Calculated properties

Compound & Space group & System & Theory & Result \\
\hline
CoAuAg$_{2}$ & R3m & on the lattice of PtAuAg2 & r²SCAN & density of states within about 0.2 eV of the Fermi energy 0.460 states/eV per atom; average electron speed at the Fermi level 6.235 10⁵ m/s; electron spin polarization in an energy window around E$_{F}$ -42.42 %; maximum local spin moment 2.158 μB \\
YRhBC & P4/nmm & - & r2SCAN+SOC & density of states within about 0.2 eV of the Fermi energy 0.383 states/eV per atom \\
Sc$_{2}$HfN & Immm & -2.4% biaxial strain in the (001) plane & r2SCAN+SOC & density of states within about 0.2 eV of the Fermi energy 0.739 states/eV per atom; average electron speed at the Fermi level 2.907 10⁵ m/s \\
Nb$_{3}$WC$_{2}$N$_{2}$ & Pmm2 & - & HSE12+SOC & density of states within about 0.2 eV of the Fermi energy 0.334 states/eV per atom \\
Mn$_{3}$Si$_{2}$Al & Cmmm & on the lattice of Mn3Ga2Al & r²SCAN & density of states within about 0.2 eV of the Fermi energy 0.646 states/eV per atom; electron spin polarization in an energy window around E$_{F}$ 14.79 %; maximum local spin moment 2.978 μB \\
AlYPd$_{2}$ & P4/mmm & on the lattice of MgYPd2 & HSEsol & density of states within about 0.2 eV of the Fermi energy 0.368 states/eV per atom; average electron speed at the Fermi level 7.903 10⁵ m/s \\
YAg$_{5}$As & P4/mmm & - & HISS & density of states within about 0.2 eV of the Fermi energy 0.321 states/eV per atom \\
LaCoAs & I4$_{1}$md & - & PBEsol & density of states within about 0.2 eV of the Fermi energy 0.996 states/eV per atom; electron spin polarization in an energy window around E$_{F}$ -8.94 %; Hill-averaged shear modulus G$_{H}$ 40.71 GPa; aggregate Young's modulus Y (VRH) 109.0 GPa; second-order elastic constant C$_{11}$ 158.6 GPa; second-order elastic constant C$_{12}$ 80.74 GPa \\